Crystal & Symmetry & Case & Functional & Result & experiment \\
\hline
As3PbPd4Sr2 & P-4m2 & - & PET-MAD-S 1.6 (machine-learned potential) & Hill shear modulus 27.22 GPa; Young's modulus E in the Hill approximation 73.78 GPa; elastic tensor component C11 120.1 GPa; elastic tensor component C12 53.53 GPa; elastic tensor component C13 75.31 GPa; elastic tensor component C33 119.7 GPa & - \\
Fe2MnB2 & P4/mbm & - & GGA-PBEsol & Hill shear modulus 139.1 GPa; Young's modulus E in the Hill approximation 351.9 GPa; elastic tensor component C11 463.3 GPa; elastic tensor component C12 207.0 GPa; elastic tensor component C13 183.9 GPa; elastic tensor component C33 268.4 GPa & - \\
BiNaO6Ti2 & C2/m & - & MACE-MPA-0 (machine-learned potential) & Hill shear modulus 35.71 GPa; Young's modulus E in the Hill approximation 92.25 GPa; total-energy difference E − E_C2/c 13.71 meV per atom; νH 0.292; vL (polycrystal) 5.246 km/s; aggregate shear-wave velocity VS 2.844 km/s & - \\
Hg3ZnS4 & Amm2 & - & PET-OMAD-S (machine-learned potential) & Hill shear modulus 18.11 GPa; Young's modulus E in the Hill approximation 49.47 GPa; νH 0.366; vL (polycrystal) 3.506 km/s; aggregate shear-wave velocity VS 1.611 km/s; Debye temperature from elastic constants 188.2 K & - \\
Hg4SSeTe2 & Cm & - & Stillinger-Weber (force field) & Hill shear modulus 15.33 GPa; Young's modulus E in the Hill approximation 41.61 GPa; νH 0.357; vL (polycrystal) 2.916 km/s; aggregate shear-wave velocity VS 1.375 km/s; Debye temperature from elastic constants 148.4 K & - \\
Ce2CuO4 & I4/mmm & - & MACE-MPA-0 (machine-learned potential) & Hill shear modulus 55.51 GPa; Young's modulus E in the Hill approximation 147.2 GPa; elastic tensor component C11 245.4 GPa; elastic tensor component C12 147.4 GPa; elastic tensor component C13 72.79 GPa; elastic tensor component C33 210.6 GPa & - \\
ZnPb2SnS4 & C2/m & - & GGA-PBEsol & Hill shear modulus 16.09 GPa; Young's modulus E in the Hill approximation 43.64 GPa; νH 0.356; vL (polycrystal) 3.290 km/s; aggregate shear-wave velocity VS 1.554 km/s & - \\
BiKZn & P4/nmm & - & GGA-PBEsol & Hill shear modulus 10.99 GPa; Young's modulus E in the Hill approximation 28.27 GPa; elastic tensor component C11 42.54 GPa; elastic tensor component C12 16.92 GPa; elastic tensor component C13 13.60 GPa; elastic tensor component C33 29.40 GPa & - \\
AgFe2Ti3 & P4/mmm & - & EAM (force field) & Hill shear modulus 37.25 GPa; Young's modulus E in the Hill approximation 101.5 GPa; elastic tensor component C11 177.2 GPa; elastic tensor component C12 85.32 GPa; elastic tensor component C13 115.5 GPa; elastic tensor component C33 125.4 GPa & - \\
MnO6Sc2Zr & R3 & - & PET-OMat-S (machine-learned potential) & Hill shear modulus 66.11 GPa; Young's modulus E in the Hill approximation 173.9 GPa; elastic tensor component C11 273.7 GPa; elastic tensor component C12 141.9 GPa; elastic tensor component C13 98.49 GPa; elastic tensor component C33 211.4 GPa & - \\
Ba3MoN3 & Cmcm & - & PET-OMat-S (machine-learned potential) & Hill shear modulus 21.12 GPa; Young's modulus E in the Hill approximation 54.84 GPa; νH 0.298; vL (polycrystal) 3.620 km/s; aggregate shear-wave velocity VS 1.941 km/s; Debye temperature from elastic constants 226.0 K & - \\
GaNi7 & I4/mmm & - & MACE-MPA-0 (machine-learned potential) & Hill shear modulus 80.19 GPa; Young's modulus E in the Hill approximation 210.7 GPa; elastic tensor component C11 252.9 GPa; elastic tensor component C12 161.1 GPa; elastic tensor component C13 157.3 GPa; elastic tensor component C33 240.1 GPa & - \\
B2CaSe4 & Cccm & on the lattice of CaB2S4 & r²SCAN & Hill shear modulus 45.17 GPa; Young's modulus E in the Hill approximation 115.5 GPa; νH 0.278; vL (polycrystal) 5.436 km/s; aggregate shear-wave velocity VS 3.014 km/s & - \\
MgSc2Te4 & Ama2 & - & MACE-MPA-0 (machine-learned potential) & Hill shear modulus 5.97 GPa; Young's modulus E in the Hill approximation 13.87 GPa; νH 0.162; vL (polycrystal) 1.967 km/s; aggregate shear-wave velocity VS 1.249 km/s; Debye temperature from elastic constants 120.8 K & - \\
FeHf2Re3 & R-3m & - & SevenNet-l3i5 (machine-learned potential) & Hill shear modulus 16.27 GPa; Young's modulus E in the Hill approximation 47.66 GPa; elastic tensor component C11 296.6 GPa; elastic tensor component C12 249.8 GPa; elastic tensor component C13 179.7 GPa; elastic tensor component C33 243.7 GPa & - \\
AlCs2H5 & P4/mmm & - & SevenNet-l3i5 (machine-learned potential) & Hill shear modulus 12.47 GPa; Young's modulus E in the Hill approximation 29.98 GPa; elastic tensor component C11 30.38 GPa; elastic tensor component C12 2.88 GPa; elastic tensor component C13 9.75 GPa; elastic tensor component C33 55.41 GPa & - \\
Ga2O4Sr & Pnma & - & SevenNet-0 (machine-learned potential) & Hill shear modulus 68.46 GPa; Young's modulus E in the Hill approximation 178.8 GPa; νH 0.306; vL (polycrystal) 6.368 km/s; aggregate shear-wave velocity VS 3.369 km/s; Debye temperature from elastic constants 497.5 K & - \\
Pb3HgSSe3 & Cm & - & MACE-MPA-0 (machine-learned potential) & Hill shear modulus 12.99 GPa; Young's modulus E in the Hill approximation 32.64 GPa; νH 0.256; vL (polycrystal) 2.318 km/s; aggregate shear-wave velocity VS 1.327 km/s; Debye temperature from elastic constants 140.2 K & - \\
Hf2PtS6 & R-3 & on the lattice of Hf2PtSe6 & r²SCAN+D3(BJ) & Hill shear modulus 13.36 GPa; Young's modulus E in the Hill approximation 30.87 GPa; elastic tensor component C11 93.48 GPa; elastic tensor component C12 21.31 GPa; elastic tensor component C13 -1.27 GPa & - \\
BaSrPt2Si2 & P-6m2 & - & PET-OMAD-S (machine-learned potential) & Hill shear modulus 22.95 GPa; Young's modulus E in the Hill approximation 62.62 GPa; elastic tensor component C11 132.6 GPa; elastic tensor component C12 99.55 GPa; elastic tensor component C13 43.88 GPa; elastic tensor component C33 91.63 GPa & - \\
Co16FeNi & C2/m & - & EAM (force field) & Hill shear modulus 59.97 GPa; Young's modulus E in the Hill approximation 161.4 GPa; νH 0.346; vL (polycrystal) 5.394 km/s; aggregate shear-wave velocity VS 2.620 km/s; Debye temperature from elastic constants 392.1 K & - \\
Cs3RbF4 & Im-3m & - & PET-MAD-S 1.6 (machine-learned potential) & Hill shear modulus 10.54 GPa; Young's modulus E in the Hill approximation 28.42 GPa; elastic tensor component C11 81.57 GPa; elastic tensor component C12 6.26 GPa; elastic tensor component C44 2.74 GPa; νH 0.349 & - \\
NV & I41md & - & r²SCAN & Hill shear modulus 288.5 GPa; Young's modulus E in the Hill approximation 681.6 GPa; elastic tensor component C11 831.5 GPa; elastic tensor component C12 139.7 GPa; elastic tensor component C13 144.2 GPa; elastic tensor component C33 696.7 GPa & NV (Fm-3m): shear modulus 159 GPa (isotropic average); NV (NaCl type, Fm-3m): Young's modulus 357 GPa \\
Sc3Ga2N5 & I-4m2 & on the lattice of In3Ga2N5 & r²SCAN & Hill shear modulus 59.75 GPa; Young's modulus E in the Hill approximation 156.2 GPa; elastic tensor component C11 250.2 GPa; elastic tensor component C12 46.47 GPa; elastic tensor component C13 106.1 GPa & - \\